First-principles data

With DFT-PBEsol, we obtain for Ba substituting for La in As₂Au₃La (space group P1̄) (1 out of 4) a density of states within about 0.4 eV of the Fermi energy of 0.261 states/eV per atom.
With PET-OMat-S (machine-learned potential), we obtain for Mg₃Se₄Zn (space group I4̄2m) a ΔH_f of -1.11 eV per atom.
With r2SCAN+rVV10, we obtain for Sb substituting for P (4-fold site) in BaYMn4P4 (space group P4/mmm) (1 in 16) a ΔE_sub of 1.61 eV.
Calculations on the (010) surface of YSc5P6 (space group C2/m) (11.3 Å film) with vdW-DF (remark: doubtful: it includes the strain energy of another functional's geometry) yield a surface formation energy of 1.59 J/m2.
With hybrid DFT (HSE06), we obtain for neutral Zn on the Mg site in MgS₅SeZn₅ (space group P3m1) (48-atom supercell, elemental reference states) a formation energy of 1.16 eV.
Calculations on Tl2Pd3Se4 (space group Fmmm) with hybrid DFT (HSE06) yield a computed band gap E_g of 0.93 eV.
Calculations on the (110) surface of Fe₄Mo (space group I4/m) (4.5-Å-thick slab) with DFT-PBEsol yield a mean distance to the closest neighbouring atom of 2.403 Å, a distance between the top and bottom atomic planes of the slab of 3.535 Å and a shortest interatomic distance of 2.385 Å.
With PBEsol+DMFT, we obtain for a neutral Pt vacancy in Mn₂PtTi (space group P4/mmm) (32-atom supercell) a maximum PM-phase persistent d-shell moment of 3.143 Bohr magnetons and a maximum equal-time d-shell moment of 3.403 Bohr magnetons.
Calculations on Ni substituting for Pt (site 3 of 3) in AuPt₅ (space group P4/mmm) (dopant: Ni, 10%) with DFT (r2SCAN) yield a length of lattice vector a of 2.777 Å, a c-axis length of 11.92 Å, a doped-site bond distance d_avg, averaged over the 12 nearest neighbours of 2.724 Å and a relative change in volume per atom of -2.049 %.
With MACE-MPA-0 (machine-learned potential), we obtain for CoGe₂Hf₂ (space group P4/mbm) a ΔH_f of -0.57 eV per atom.
Calculations on the (0001) surface of TiZn₆ (space group R3̄m) (20.7-Å-thick slab) with BEEF-vdW yield a density of states within about 0.2 eV of the Fermi energy of 0.490 states/eV per atom.
With DFT (r2SCAN), we obtain for a neutral Pd vacancy (site 2 of 2) in Pd₆ZnZr (space group P4/mmm) (32-atom supercell) a density of states within about 0.4 eV of the Fermi energy of 0.527 states/eV per atom.
Calculations on Au substituting for Pt in BaTiPt (space group P4/nmm) (1 in 8) with MS0 yield a density of states within about 0.4 eV of the Fermi energy of 1.092 states/eV per atom.
With BEEF-vdW, we obtain for Nb substituting for Mo in MoNi2Si3 (space group R3m) (1 in 4) (remark: doubtful: it includes the strain energy of another functional's geometry) a ΔE_sub of -0.82 eV.
Calculations on neutral Ta on the Nb site (site 2 of 2) in Nb₂S₈TaW (space group R3m) (36-atom supercell) with r2SCAN+D3(BJ) yield a mean outward NN displacement Δr around the defect of -0.008 Å and a maximum atomic displacement in the host lattice of 0.010 Å.
With r2SCAN+rVV10, we obtain for Pd substituting for Cu in AgCuIn₄ (space group Cccm) (1 out of 6) (remark: doubtful) a density of states within about 0.4 eV of the Fermi energy of 0.336 states/eV per atom.
With DFT (r2SCAN), we obtain for a (100)-oriented film of CoPt₂Rh₆ (film thickness ~11 Å, plane indexed on the ordered lattice, Ru replacing the outermost Rh atoms) a total magnetic moment per atom of 0.73 Bohr magnetons per atom.
With DFT (r2SCAN), we obtain for Zr2Ag2In3Sn (space group Fmmm) a crystallographic density D_x of 8.586 g/cc, a mean distance to the closest neighbouring atom of 3.045 Å, a length of lattice vector a of 8.429 Å, a lattice parameter b of 8.791 Å, a c-axis length of 8.993 Å and a mean bond length at the In site for 12-fold coordination of 3.090 Å.
With DFT-PBEsol, we obtain for AlCo₈NbTi₂ (space group Fmmm) a crystallographic density D_x of 8.242 g/cc, a mean distance to the closest neighbouring atom of 2.466 Å, a length of lattice vector a of 6.884 Å, a lattice parameter b of 7.276 Å, a c-axis length of 22.11 Å and a mean bond length at the Ti site for 12-fold coordination of 2.529 Å.
Calculations on the (100) surface of Mg7Sn (space group I4/mmm) (11.2 Å film) with DFT-PBEsol yield a surface formation energy of 0.77 J/m2.
Calculations on Sn substituting for Ga in Heusler Co₂GaNb (1 out of 8) with DFT (r2SCAN) yield a length of lattice vector a of 5.955 Å, a doped-site bond distance d_avg, averaged over the 8 nearest neighbours of 2.624 Å and a relative change in volume per atom of 1.620 %.
With DFT (LDA), we obtain for a neutral Mn vacancy in AlFeMnMoV (space group R3m) (35-atom supercell, elemental reference states) (remark: doubtful: it includes the strain energy of another functional's geometry) a formation energy of 2.33 eV.
With DFT-PBEsol, we obtain for a neutral Sn vacancy (next to 1 Ag, 2 Au and 3 Ni) in Ni2AuAgSn4 (space group C2/m) (32-atom cell) a density of states within about 0.4 eV of the Fermi energy of 0.502 states/eV per atom.
With DFT (r2SCAN), we obtain for the (100) surface of Hf₄N₄V (space group I4/m) (3.4-Å-thick slab) a density of states within about 0.2 eV of the Fermi energy of 0.344 states/eV per atom, a spin polarization near the Fermi level of 10.59 % and a highest spin moment of any atom of 1.974 Bohr magnetons.